Simulation summary

* WCa2O5 [No. 14]: DFT-HSE06 net magnetic moment 0.0 μB/atom